Calculated properties

tetragonal AlCd2LiS4 (I-42m, No. 121) by PBEsol -> harmonic mean of the directional hole effective masses 0.506 m0, arithmetic mean of the Voigt and Reuss shear moduli 19.15 GPa, VRH Young's modulus 51.21 GPa, C11 69.52 GPa, C12 41.81 GPa